Computed values

crystal & space group & system & functional & remark & result \\
\hline
Al3PAsSb & P3m1 & - & revTPSS & doubtful: it includes the strain energy of another functional's geometry & ΔH$_{f}$ -0.32 eV/atom \\
rock-salt AgF & Fm-3m & +2.25% biaxial strain in the (001) plane, other dimensions held & WC & - & average electron speed at the Fermi level 2.046 10⁵ m/s \\